Computed values

| formula | space group | case | method | remark | transition level above valence band (+2/0) [eV] | pressure coefficient of the transition level's height above the valence band (+2/0) [meV/GPa] | pressure coefficient of the transition level's depth below the conduction band (+2/0) [meV/GPa] |
|---|---|---|---|---|---|---|---|
| ordered Hf₀.₅Zr₀.₅O₂ | Pc | (W_Hf + Oᵢ) complex, atomically ordered alloy, global-minimum geometry for each charge state q | DFT-HSE06 | not checked against measurements | 1.89 | 8 | 3 |